r2SCAN+rVV10 predicts that Lu5Ag2Sb (114) (space group I4/mcm) has a workfunction of 3.4 eV. r²SCAN predicts that dilute-limit Cu incorporation in TiTa5C4 (space group C2/m) has a ΔH_sol(Cu) of 2.35 eV, an enthalpy of solution of Cu at saturation of 2.35 eV, a Cu impurity relaxation volume Ω_rel of -2.6 Å3 and an enthalpy of solution at saturation relative to that from the pure element of 0.00 eV. r²SCAN gives LiNdTi2O6 (space group Pmc2_1) a crystallographic density D_x of 5.07 g/cc and a ΔE vs. competing phases of 13 meV/atom. LDA predicts that Ti4AlB5 (space group Cmcm) has a formation energy from the elements of -0.9 eV atom⁻¹. r2SCAN+rVV10 predicts that SrMgZn3Se5 (space group P213) has a magnetic moment of 0.0 μB/atom. DD-RSH-CAM with spin-orbit coupling gives Ag2IF (space group Cmce) a computed bandgap of 2.4 eV. r2SCAN+rVV10, against HSE06's band edges gives a P-on-Te substitution (P_Te) in Mg3Cd2Be5Te10 (space group P1) a P acceptor level above the valence band maximum of 0.54 eV and a min(E_T − E_V, E_C − E_T) for the deepest defect level of 0.54 eV. r²SCAN gives Zr3SiO8 (space group I-42m) a crystallographic density D_x of 5.53 g/cc, a ΔE vs. competing phases of 47 meV/atom and an atomization energy per atom of 7.24 eV atom⁻¹. r²SCAN predicts that SrSi6N8 (space group Imm2) has a magnetic moment of 0.0 μB/atom. r²SCAN gives Na3AuO3 (space group P4_2/mnm) an elastic shear modulus of 16 GPa and a Young's modulus of 44 GPa. r²SCAN gives Ce4NiSb4 (space group I-42m) an elastic shear modulus of 35 GPa and a Young's modulus of 86 GPa. r2SCAN+rVV10 gives LiAlSi2P4 (space group I-4) a formation energy from the elements of -0.5 eV atom⁻¹.